{"compound": "HfFe2Si2 (110)", "space_group": "Pbcm", "method": "r2SCAN meta-GGA", "WF [eV]": 4.65}
{"compound": "SrAu2Al2", "space_group": "I4/mmm", "system": "(116) surface", "method": "r2SCAN meta-GGA", "WF [eV]": 3.55}
{"compound": "Co", "space_group": "Fm-3m", "system": "(211) surface", "method": "r2SCAN meta-GGA", "WF [eV]": 4.61, "experimental value": "Co (fcc, Fm-3m): work function 5 eV"}
{"compound": "TiW4 (010)", "space_group": "C2/m", "method": "r2SCAN meta-GGA", "WF [eV]": 4.78}
{"compound": "MnNi7As2 (001)", "space_group": "I4/mmm", "method": "r2SCAN meta-GGA", "WF [eV]": 4.34}
{"compound": "TiMo7 (111)", "space_group": "P4/mmm", "method": "r2SCAN meta-GGA", "WF [eV]": 3.99}
{"compound": "CuGeAs2 (110)", "space_group": "I-42d", "method": "r2SCAN meta-GGA", "WF [eV]": 5.06}
{"compound": "FeNi4Zn3 (104)", "space_group": "P4/mmm", "method": "r2SCAN meta-GGA", "WF [eV]": 4.87}
{"compound": "Hf2ZnN (10-10)", "space_group": "P63/mmc", "method": "GGA-PBEsol", "WF [eV]": 3.56}
{"compound": "Ca3Hg2 (100)", "space_group": "P4/mbm", "method": "r2SCAN meta-GGA", "WF [eV]": 2.90}
{"compound": "Co2FeSi (210)", "space_group": "Fm-3m", "method": "r2SCAN meta-GGA", "WF [eV]": 4.45}
{"compound": "Ca2Hg (101)", "space_group": "Pnma", "method": "r2SCAN meta-GGA", "WF [eV]": 2.97}